{"formula": "interstitial H in amorphous InGaZnO4 of low density (5.53 g/cm³)", "case": "168-atom sample no. 3", "xc": "DD-PBE0", "remark": "a learned potential made the glass; the activation energy is too high, to judge by measurements; the highest saddle's energy is only estimated", "long-range migration barrier from the deepest site (charge +1) [eV]": 1.49}